According to HSE06, Ir on Si's site in 4H-SiC (P63mc) (on the hexagonal site of Si, net spin 2 μB at charge -1 and 3 μB at charge -2) (remark: such values missed their lab check) has a spectral width of the emission at T = 0 K (h⁺ capture, initial q = -2) of 0.34 eV.

According to RPBE//rev-vdW-DF2, Ta(NH)F5 adsorbed on the N-terminated (10-11) surface of ε-TaN (remark: the same calculation in rev-vdW-DF2 missed its lab check; some starts fell apart, so it may be short-lived) has a formation energy relative to Ta(s), HF(g), NH3(g) and H2(g) of -7.63 eV.

At the r²SCAN+rVV10 level, the reaction Ru(EtCp)(dmpd) → C14H19Ru* + H* (by C-H scission; Ru(EtCp)(dmpd) = (2,4-dimethylpentadienyl)(ethylcyclopentadienyl)ruthenium) at a full inhibitor layer of butylphosphonic acid (bound by BuPO3H2 → PC4H10O3* + ½ H2; 5.7 per nm²), less one molecule per cell, on Ru(0001) (clean surface) (1.57 nm² of surface per supercell) (remark: an unconfirmed saddle; the reference layer relaxed to a lower form) shows a QTAIM charge of the reacting Ru atom at the transition state of 0.07 e, a QTAIM charge of the reacting C atom at the transition state of -0.09 e and a QTAIM charge of the reacting H atom at the transition state of -0.07 e.

At the PBEsol level, Cu at the Ru(0001)/TiN(001) coincidence interface (one solute per 1.01 nm² of interface, lattice-matched at 16:11 surface cells with a 4.3° twist, mismatch strain of 3.1% and -0.2% taken up by TiN) (remark: not checked against measurements; an idealized interface, with no sites tried inside the TiN) shows a minimum segregation energy over all sites, relative to a substitutional site in bulk Ru (negative if bound) of -1.39 eV.

According to B2GP-PLYP-D3(BJ)//ωB97X-D3(BJ), the gas-phase dissociative electron attachment e⁻ + GaMe(OEt) → GaMe + OEt⁻ (remark: not checked against measurements) has a thermochemical threshold at 0 K of 0.76 eV.

According to HSE06, Heusler ScPt2In (r2SCAN-relaxed structure) (remark: the lattice has imaginary phonons at 295 K in one or more functionals) has a ρ₀λ figure of merit in the constant-mean-free-path approximation of 10.0 ×10⁻¹⁶ Ω m².

According to ωB97M-V/SMD//B3LYP-D4, the first transition state (TS1) in the aqueous reaction of H2O with GeH2(SiH3)-SiH3 (SiGe model cluster, Ge-Si bond cleavage) (3 further explicit waters, in pure water, direct path with no adduct; at this point: Ge-O forms and Ge-Si breaks) has a Wiberg bond index of the Ge–Si bond to the leaving group of 0.11, a q_IAO(central Ge) of 0.58 e, an IAO partial charge of the leaving silicon atom of -0.28 e and a Ge-O WBO (bond being formed) of 0.51.

According to r²SCAN-D4//PBE0-D3(BJ), the gas-phase reaction TaF5 → TaF4 + F has a bond strength as the dissociation enthalpy at T = 298 K of 585.2 kJ mol⁻¹.

At the B2GP-PLYP-D3(BJ)//ωB97X-D3(BJ) level, the gas-phase dissociative electron attachment e⁻ + Mo(acac)2 → Mo(acac)⁻ + acac (acac: acetylacetonato) (remark: not checked against measurements; a ground state's spin is unsure) shows a thermochemical threshold at 0 K of 5.03 eV.

At the B2GP-PLYP-D3(BJ)//ωB97X-D3(BJ) level, the gas-phase dissociative ionization e⁻ + C4H2 → CHCC + CH⁺ + 2 e⁻ (parent molecule: butadiyne) (remark: this method's mean absolute error is over its lab check's limit) shows a thermochemical threshold at 0 K of 19.67 eV.

At the r²SCAN+rVV10 level, antipolar Pbca-Hf0.5Zr0.5O2 with 6.25% of the host cations replaced by titanium (0 GPa, Hf15Zr15Ti2O64 quasirandom supercell, single configuration) (remark: not checked against measurements) shows a shortest edge length of the pseudo-cubic unit cell of 4.992 angstrom, an intermediate axis length of the pseudocubic unit cell of 5.051 angstrom and a longest pseudocubic lattice parameter of 5.223 angstrom.

According to RPBE//rev-vdW-DF2, the reaction NH3* → NH2* + H* on Rh(111) precovered with 7.9 NH per nm² (1.01 nm² cell) (remark: not checked against measurements; the layer rearranges into a higher form than its reference, and a lower one may exist) has a reaction energy with each species adsorbed separately of 1.52 eV.

At the PBE0-D3(BJ) level, gaseous Sn(vinyl)Cl3 shows a molecular dipole of 3.52 D, a HOMO energy, E_HOMO of -9.07 eV, a calculated E_LUMO − E_HOMO of 7.01 eV, a ZPE of 119.7 kJ mol⁻¹, a S°_298 of 408 J/(mol K) and a harmonic wavenumber of the most intense infrared absorption of 385 1/cm.

At the r²SCAN + defect scattering theory level, Cl on the Si site in MoSi2 (I4/mmm) (remark: not checked against measurements; only the initial slope, as a whole at.% may add far less) shows an average residual resistivity per at.% over crystal directions, dilute limit of 165 μΩ cm per at.%, a specific residual resistivity along the a axis (dilute limit) of 82.4 μΩ cm per at.% and a c-axis residual resistivity per atomic percent in the dilute limit of 329 μΩ cm per at.%.

According to harmonic transition-state theory on rev-vdW-DF2, the surface reaction Ti(NH)F3(ads) → Ti(HF)NF2(ads) on TiN(100) with N/Ti termination (remark: this method missed its lab check on barriers) has a log10 of the rate constant of the forward reaction in s⁻¹ at 200 °C of -12.1, a log10 of the rate constant of the forward reaction in s⁻¹ at 300 °C of -7.5 and a log10 of the rate constant of the forward reaction in s⁻¹ at 400 °C of -4.3.

At the LAK on r²SCAN geometries level, a Zn atom (bonded to 4 O; 2.58 Å from the defect) at an O vacancy holding two H (charge +2; as one H on metal and a hydroxyl; the missing O was bonded to 2 In, 1 Ga and 1 Zn; nearest metals Zn at 2.0 Å, Ga at 2.1 Å, In at 2.5 Å, In at 2.9 Å and Ga at 3.2 Å) in amorphous In-Ga-Zn oxide (In:Ga:Zn = 1:2:1) (remark: such values missed their lab check; a learned potential made the glass) shows a ⁶⁷Zn NQCC (C_Q) of -22.3 MHz.

According to PBEsol ΔSCF on HSE06 geometries, an O atom (bonded to 3 Ga at 1.83 to 1.95 Å; 2.9 Å from the defect's centre; 3.5 Å into the β-Ga2O3 from the interface) at an O vacancy with added H (charge +1; 1.0 Å into the β-Ga2O3 from the interface) in a stack of amorphous Al2O3 layer on beta-Ga2O3(-201) (remark: atoms' shifts narrowly missed their lab check; one small model of the interface; the glass has partly ordered) has an O 1s binding energy shift with respect to the same atom without the defect of 0.35 eV, an initial-state O 1s binding energy shift relative to the same atom in the defect-free structure of 0.36 eV and an O 1s chemical shift due to final-state effects, relative to the same atom in the defect-free system of -0.01 eV.

According to optB88-vdW//rev-vdW-DF2, an adlayer of tmm on Al/Ru-terminated RuAl(110) (1.01 nm² cell, tmm: trimethylenemethane) (remark: not checked against measurements; a forced packing, past saturation) has an E_f per adsorbate at 4.9 nm⁻² (average, referenced to CH4(g) and H2(g)) of 4.14 eV and an E_f per adsorbate at 5.9 nm⁻² (average, referenced to CH4(g) and H2(g)) of 4.71 eV.

At the ωB97X-D3(BJ) level, the gas-phase adduct of W(CO)5 with NH3 preceding oxidative addition to form WH(NH2)(CO)5 (in the singlet electronic state) shows a ΔS(298 K, 1 bar) relative to separated reactants of -137.0 J/(mol K) and a sum of Hirshfeld atomic charges Σq over the fragment from reactant 1 of -0.27 e.

At the PBE0-D3(BJ)//ωB97X-D3(BJ) level, the gas-phase dissociative ionization e⁻ + TeH(OMe) → TeH + OCH3⁺ (rearranged) + 2 e⁻ (remark: not checked against measurements) shows a thermochemical threshold at 0 K of 9.22 eV.

According to r²SCAN-D4//ωB97X-D3(BJ), the gas-phase electron-impact dissociative ionization IrF2(OH) + e⁻ → OH⁺ + IrF2 + 2e⁻ (remark: not checked against measurements) has a thermochemical threshold at 0 K of 16.07 eV.

At the B3LYP-D4/C-PCM level, the first intermediate in the aqueous cleavage of the Si-H bond of Si(SiH3)(CH3)(OH)-H (a cluster model of silicon with carbon) by F⁻ (3 further explicit waters, etchant at 1 mol/L, associative path; at this point: adduct) shows a Si–H distance to the leaving group of 1.487 angstrom, a new Si–F bond length of 1.914 angstrom and an angle between the newly formed bond and the leaving-group bond of 84 deg.

At the r²SCAN+rVV10 level, H2 adsorbed on a full inhibitor layer of methanesulfonic acid (bound by MeSO3H → CH3SO3* + ½ H2; 5.4 per nm²) on Cu(111) (clean surface) (1.48 nm² of surface per supercell) shows a shift in the slab cell's dipole moment caused by adsorption (positive end towards vacuum counted as positive) of 0.03 e Å, a work function change ΔΦ on adsorption of -0.04 eV, a zero-point energy (ZPE) contribution to the adsorption energy of 0.16 eV and an entropy of adsorption in the harmonic approximation at 250 °C and 1 bar of -119 J/(mol K).

According to RPBE on r²SCAN geometries, an extra Al atom in amorphous Mo2C (relaxed from the largest voids, mean over sites) (remark: the same calculation in r2SCAN missed its lab check; a learned potential made the glass; some hops end in hardly any well; other atoms move most in some hops; single hops understate the barrier to diffusion) has a lowest barrier for a single hop of 1.58 eV and a solution energy at the easiest hop's saddle against bulk Al of 2.46 eV.

According to r²SCAN-D4//ωB97X-D3(BJ), the gas-phase dissociative electron attachment e⁻ + AsPhCl2 → AsCl2 + Ph⁻ (remark: not checked against measurements) has a thermochemical threshold at 0 K of 2.00 eV.

At the r2SCAN level, an O atom (bonded to 1 In and 3 Zn; 3.39 Å from the defect) at an O vacancy (charge 0; the missing O was bonded to 4 In; nearest metals In at 1.9 Å, In at 2.1 Å, In at 2.2 Å, In at 2.4 Å and Zn at 3.5 Å) in amorphous In-Zn oxide (In:Zn = 1:1) (remark: such values missed their lab check; a learned potential made the glass; it may ionize in a larger cell) shows an oxygen-17 quadrupolar coupling C_Q of -1.07 MHz and an asymmetry parameter η of the electric field gradient tensor of 0.18.

According to ωB97M-V//r²SCAN+rVV10, the reaction HfH3* + F* + H2(g) → HfH4* + HF(g) at a top Hf atom (originally bonded to 6 F) on HfF4 surface with (100) orientation (periodic surface cell, 1.52 nm² in area) (remark: not checked against measurements) has a reaction energy of ligand uptake of 2.09 eV.

At the ωB97M-V/C-PCM//B3LYP-D4 with no outer waters level, the solution-phase binding step F⁻ + [CoF4(H2O)2]⁻ ⇄ [CoF5(H2O)]²⁻ + H2O (solvent: water) (remark: the same calculation in ωB97M-V/SMD missed its lab check; a species may have a lower form) shows a log₁₀ K_bind (25 °C) of 7.8.

According to HSE06, Se on the O site in InGaZnO4 (P2/m) (cation-ordered structure, O site coordinated by 1 Ga + 3 In, average distance 2.15 Å, total magnetic moment 1 μB for q = +1 and 0 μB for q = 0, metastable configuration for q = +1) (remark: one charge is never the lowest (negative U); such energies were too low in their lab check) has an Eem^vert (e⁻ capture, initial q = +1) of 1.22 eV, a vertical photoionisation energy for electron release from charge state 0 of 2.91 eV, a classical (Franck-Condon) emission energy for radiative hole capture at charge 0 of 0.11 eV and a vertical photoionization energy for hole emission from charge state +1 of 1.80 eV.

At the transition-state theory on HSE06-D3(BJ)//r²SCAN+rVV10 level, H2 adsorbed on OH-terminated amorphous HfO2 (6.7 groups/nm²) after MoF6 chemisorption to give MoF5* and F* (optimized product with one O lost from the surface to Mo) (1.19 nm² of surface per supercell) (remark: not checked against measurements; one patch of a glass that a learned potential made; the precursor's own reaction is doubtful) shows a log10 of the rate constant for non-dissociative desorption in s⁻¹ at 450 °C of 13.1.

According to PBEsol with a finer k-mesh on r²SCAN+rVV10 geometries, (0001)-oriented wurtzite Al0.67Sc0.33N between shorted (111)-oriented platinum electrodes (MFM stack with abrupt interfaces, single-domain FE of 8 cation layers, lower-fraction cation in ordered zigzag chains, FCC platinum strained to the FE lattice) (remark: the same calculation in HSE06 missed its lab check) has an electron Schottky barrier height with polarization pointing away from the interface of 1.54 eV, an electron Schottky barrier height with polarization pointing toward the interface of 1.87 eV, a Φp (P pointing away from the interface) of 1.32 eV and a Schottky barrier for holes ΦBp (P toward the contact) of 0.99 eV.

At the a collision-limit estimate on PBE0-D3(BJ) with Lindemann falloff level, the gas-phase reaction Si(CH3)3(OC(CF3)(CHC(CF3)(O))) → Si(CH3)2(OC(CF3)(CHC(CF3)(O))) + CH3 (remark: not checked against measurements) shows a log₁₀ kub (s⁻¹), upper bound at T = 300 °C and p(N2) = 100 Pa of 4.9.